DFT results

| Crystal | Symmetry | System | Theory | Remark | Result |
|---|---|---|---|---|---|
| HfZr3O8 | P1 | +1.5% biaxial strain in the (001) plane, other dimensions held | MACE-MPA-0 (machine-learned potential) | - | strain energy 8.185 meV atom⁻¹; average in-plane stress (tensile positive) 7.318 GPa |
| ordered MgP0.5As1.5 | Cmc2_1, #36 | - | PBEsol | doubtful | static dielectric constant ε_0 15 |